DFT results

Formula	Theory	Longitudinal elastic wave velocity [km s⁻¹]	S-wave velocity V$_{S}$ [km s⁻¹]	Θ$_{D}$ [K]	experimental value
A15 Cr$_{3}$Ir	GGA-PBE	5.63	3.06	433	Debye temperature = 449 K (A15)